DFT results

| Formula | Space group | System | Method | High-frequency dielectric constant with the band gap corrected to the HSE06 value | ε_static (Eg widened to the HSE06 value) |
|---|---|---|---|---|---|
| Cd3BeSe4 | P-43m | - | PBEsol, with the gap widened to HSE06's | 6.1 | 9.4 |
| spinel MgSc2Se4 | Fd-3m | - | PBEsol, with the gap widened to HSE06's | 6.4 | 16.4 |
| chalcopyrite CuAlS2 | - | - | PBEsol, with the gap widened to HSE06's | 5.6 | 7.5 |
| Cd2SiS4 | I-4 | carriers: both | PBEsol, with the gap widened to HSE06's | 5.2 | 8.7 |
| CsAsCl4 | P2_1 | - | PBEsol, with the gap widened to HSE06's | 3.0 | 7.8 |
| CuMg2AlSe4 | I-4 | carriers: electrons | PBEsol, with the gap widened to HSE06's | 5.1 | 7.3 |
| ZnAlAsS | R3m | - | PBEsol, with the gap widened to HSE06's | 6.6 | 9.7 |
| Sc2O2S | P6_3/mmc | - | PBEsol, with the gap widened to HSE06's | 5.5 | 17.2 |